Simulation summary

HSE06 gives the (100) surface of InBi3Te4 in I4/mmm (9.6 Å film) a WF of 4.25 eV.
r²SCAN+D3(BJ) gives an As dopant on a Te site (next to 1 Mo and 2 Nb) in NbMo₃Se₆Te₂ in P1 (1-in-4 replacement) a substitution energy E_sub of 0.65 eV.
rVV10 gives the neutral Se vacancy (site 1 of 5) in WMo₃S₃Se₅ in P1 (cell size N_atoms = 24) a calculated ε(lowest unoccupied) − ε(highest occupied) of 0.194 eV.
LAK gives the (001) ordered Ga₀.₂Al₀.₈N surface in Immm (14.4 Å thick film) (remark: doubtful: it includes the strain energy of another functional's geometry) a specific surface energy of 3.30 J/m².